First-principles data

| Formula | System | Theory | Remark | Result |
|---|---|---|---|---|
| stepped silicon (001)-(2×1) surface, rebonded SB edge structure, all other surface sites capped by H | reaction SiH3CH3(g) → SiH2CH3* + H* (dissociative adsorption) at two neighbouring rebonded atoms at a step's foot (bare Ge and bare Ge), cell cross-section 4.73 nm² parallel to the surface | transition-state theory on r2SCAN+rVV10 | this method missed its lab check on barriers | common logarithm of the rate constant in s⁻¹ for the adsorbed reactant to cross the barrier at 800 °C 11.4; common logarithm of the rate constant in s⁻¹ for the adsorbed reactant to cross the barrier at 1000 °C 11.6 |
| α-cristobalite SiO2(101) with 4.9 single Si-OH groups per nm² | reaction O-Si(nPr)Cl2* + H2O → O-Si(nPr)Cl(OH)* + HCl (co-reactant's ligand exchange; following O-H* + Si(nPr)Cl3 → O-Si(nPr)Cl2* + HCl; the grafted Si is bonded to one O of the surface), cell cross-section 1.63 nm² parallel to the surface | transition-state theory on ωB97M-V//r2SCAN+rVV10 with a CCSD(T) cluster correction | r2SCAN+rVV10 missed its lab check on barriers | common logarithm of the rate constant in s⁻¹ for the adsorbed reactant to cross the barrier at 300 °C 5.9; common logarithm of the rate constant in s⁻¹ for the adsorbed reactant to cross the barrier at 400 °C 6.8 |